Q: What does DFT-LDA give for SnCd2Se2Te (P3m1)?
A: The volume is 24.6 Å3/atom.

Q: What does optB88-vdW give for NbPt3S6Se2 (#10)?
A: The volume is 20.2 Å3/atom.